DFT results

HSE06 predicts that a neutral Ti-on-Pd antisite defect (Ti$_{\mathrm{Pd}}$) in Ti$_2$Pd$_2$InSb in Fdd2, #43 (24 atoms/cell) (remark: doubtful: the moment doesn't fit the electron count, so bands are partly filled on this k-mesh) has a computed highest occupied to lowest unoccupied eigenvalue gap of 0.000 eV, a total spin magnetic moment of the cell of 4.75 μ_B and a largest local spin magnetic moment μ$_{spin}$ of 1.369 μ_B.

PBEsol gives a neutral In-on-Ga antisite defect (In$_{\mathrm{Ga}}$) (site 6 of 6) in ordered In$_{0.125}$Ga$_{0.75}$Al$_{0.125}$Sb in P1, #1 (32 atoms/cell) a computed highest occupied to lowest unoccupied eigenvalue gap of 0.042 eV.

PBEsol predicts that Ru replacing Ag (Ru$_{\mathrm{Ag}}$) in chalcopyrite AgGaTe$_2$ (1 out of 8) has a computed highest occupied to lowest unoccupied eigenvalue gap of 0.000 eV.

r2SCAN+rVV10 gives a neutral N vacancy (3-fold site) in BSiPN4 in R3 (56-atom cell) a computed highest occupied to lowest unoccupied eigenvalue gap of 1.197 eV.

r2SCAN+rVV10 predicts that Ga replacing Mn (Ga$_{\mathrm{Mn}}$) in CaMn$_2$Bi$_2$ in P$\bar{3}$m1, #164 (1 out of 12) has a computed highest occupied to lowest unoccupied eigenvalue gap of 0.000 eV.

mBEEF predicts that Ga replacing Sn (Ga$_{\mathrm{Sn}}$) in RbSnBi in P6$_3$mc, #186 (1 out of 8) (remark: doubtful: the moment doesn't fit the electron count, so bands are partly filled on this k-mesh) has a computed highest occupied to lowest unoccupied eigenvalue gap of 0.000 eV.

HISS gives a neutral Br vacancy (Vac$_{\mathrm{Br}}$) (next to 3 V) in a sheet of V$_2$CdBr$_6$ (27 atoms/cell) (remark: not the ground state) a computed highest occupied to lowest unoccupied eigenvalue gap of 1.854 eV, a total spin magnetic moment of the cell of 19 μ_B and a largest local spin magnetic moment μ$_{spin}$ of 2.849 μ_B.

r2SCAN gives a neutral Sb vacancy (site 1 of 2) in Al4PAsSb2 in R3m (32-atom cell) a computed highest occupied to lowest unoccupied eigenvalue gap of 0.000 eV.

HSE06+D3(BJ) predicts that Hg substituting for In (site 5 of 5) in In5Ga3TeSe7 in P3m1 (1 in 15) has a computed highest occupied to lowest unoccupied eigenvalue gap of 0.000 eV.

HSE06 predicts that ordered In$_{0.75}$Ga$_{0.25}$As$_{0.875}$Sb$_{0.125}$ in Cm, #8 has a computed highest occupied to lowest unoccupied eigenvalue gap of 0.000 eV.

r2SCAN gives SrAuAs in P6$_3$/mmc, #194 a computed highest occupied to lowest unoccupied eigenvalue gap of 0.000 eV.

rev-vdW-DF2 predicts that Ga$_5$Al$_2$Sb$_7$ in R3m, #160 has a computed highest occupied to lowest unoccupied eigenvalue gap of 0.100 eV.

optB88-vdW gives Cd4Hg2Se3Te3 in P3m1 a computed highest occupied to lowest unoccupied eigenvalue gap of 0.000 eV.

r2SCANh gives In$_5$Ga$_2$PSb$_6$ in Cm, #8 a computed highest occupied to lowest unoccupied eigenvalue gap of 0.176 eV.

LDA gives Cr substituting for Sn in Ag2CdSnSSe3 in Cm (1 in 4) a computed highest occupied to lowest unoccupied eigenvalue gap of 0.000 eV.

HSE06 predicts that a neutral Sb vacancy (site 4 of 6) in InAl5Sb6 in P3m1 (48-atom cell) has a computed highest occupied to lowest unoccupied eigenvalue gap of 0.000 eV.

HSE12s gives a neutral O interstitial (O$_{\mathrm{i}}$) in In$_2$NP in Cm, #8 (36 atoms/cell) a computed highest occupied to lowest unoccupied eigenvalue gap of 0.107 eV.

r2SCAN+rVV10 predicts that a substitutional Cu atom (Cu$_{\mathrm{Se}}$) in trigonal Se in P3$_1$21, #152 (11.1% Cu doping) has a computed highest occupied to lowest unoccupied eigenvalue gap of 0.000 eV.

r2SCAN+rVV10 predicts that a neutral Te vacancy (V$_{\mathrm{Te}}$) (site 1 of 5) in ordered W$_{0.75}$Mo$_{0.25}$S$_{0.75}$Te$_{1.25}$ in P1, #1 (24 atoms/cell) has a computed highest occupied to lowest unoccupied eigenvalue gap of 0.000 eV.

HISS gives MgBi$_2$O$_6$ in P4$_2$/mnm, #136 a computed highest occupied to lowest unoccupied eigenvalue gap of 2.319 eV.

DD-r2SCANH gives Sb replacing Te (Sb$_{\mathrm{Te}}$) (site 5 of 6) in MgZn$_5$Te$_6$ in P3m1, #156 (1 out of 18) a computed highest occupied to lowest unoccupied eigenvalue gap of 0.000 eV.

PBEsol+D3(BJ) predicts that chalcopyrite CuGaSe$_2$ has a computed highest occupied to lowest unoccupied eigenvalue gap of 0.133 eV.

SCAN+rVV10 gives Bi substituting for Hg in AgHg2TlS4 in I-42m (12.5% Bi) a computed highest occupied to lowest unoccupied eigenvalue gap of 0.000 eV.

r2SCAN gives Lu substituting for Ti in ramsdellite TiO2 in Pnma (1 in 8) a computed highest occupied to lowest unoccupied eigenvalue gap of 0.850 eV.